Crystal & Case & Method & Smallest bonded Si–Si distance [Å] & Maximum bond distance r$_{max}$(Si–Si) [Å] & Si–Al bond length to the adsorbate [Å] \\
\hline
pristine p(2×2)-reconstructed Si(100) with buckled dimers & surface Si atom (bonded to 3 Si, and to Al of the adsorbate; 0.3 Å below the adsorbate-free surface's top heavy atom) beside intact adsorbed Al(NMe2)3, θ = 0.85 nm⁻² & r2SCAN+rVV10 & 2.33 & 2.40 & 2.43 \\